DFT results

rev-vdW-DF2 run on the reaction NH* → H* + N* on Mo(110) precovered with 7.1 NH per nm², 1.12 nm² cell (remark: this method missed its lab check on clean surfaces' barriers; the layer has a lower arrangement that the search missed; the layer rearranges into a higher form than its reference, and a lower one may exist; the search may have missed a lower arrangement of the layer) finished: reverse activation energy relative to the separately adsorbed products = 1.54 eV, transition-state destabilisation relative to the clean surface, both energies referenced to the gas (positive = less stable) = 0.47 eV